Simulation summary

Calculations on the third intermediate in the aqueous cleavage of the B-N bond of B(OH)2-NHBH2 (a cluster model of boron nitride) by HF with H3O⁺ (3 further explicit waters, etchant at 1 mol/L, its parts already together, associative path; at this point: adduct) with B3LYP-D4/C-PCM yield a distance between the central B and the leaving N of 1.684 angstrom, an interatomic distance between B and F in the new bond of 1.398 angstrom and an angle subtended at the central atom by the added group and the leaving group of 104 deg.
With PBE0-D3(BJ)//ωB97X-D3(BJ), we obtain for the gas-phase dissociative ionization e⁻ + HfCl(OH) → Hf(OH)⁺ + Cl + 2 e⁻ (remark: not checked against measurements; the spin-orbit correction may lower a closed shell slightly too much) a reaction threshold energy from thermochemistry at 0 K of 11.51 eV.
Calculations on the isolated neutral K–Co diatomic system (lowest electronic state found, relative to the separate atoms) with scalar-relativistic r²SCAN (remark: not checked against measurements) yield an E<sub>int</sub> at R = 0.2 Å of 9680.5 eV, an E<sub>int</sub> at R = 0.25 Å of 6023.5 eV, an E<sub>int</sub> at R = 0.3 Å of 3886.3 eV, an E<sub>int</sub> at R = 0.35 Å of 2600.7 eV, an E<sub>int</sub> at R = 0.4 Å of 1813.0 eV and an E<sub>int</sub> at R = 0.45 Å of 1314.6 eV.
With DFT (r2SCAN), we obtain for an In atom (bonded to 6 O at 2.09 to 2.35 Å) (the higher in coupling of 2 such) in amorphous In2O3 (defect-free, quenched sample 1) (remark: such values missed their lab check, which had only other elements; a learned potential made the glass) a C_Q (e²qQ/h) of ¹¹⁵In of 238 MHz and an EFG asymmetry parameter η of 0.87.